DFT results

CoFe(11-20) (No. 187), 6.1 Å film
functional: PBEsol
remark: doubtful
density of electronic states g(E) within roughly 0.2 eV on either side of the Fermi level: 2.460 states/eV per atom

CNTi2(11-20) (No. 166), 6.0 Å film
functional: LDA
density of electronic states g(E) within roughly 0.2 eV on either side of the Fermi level: 0.552 states/eV per atom